Calculated properties

indium (In) (space group P6$_3$/mmc, #194); PBEsol (remark: doubtful); average v$_F$: 13.07 10⁵ m/s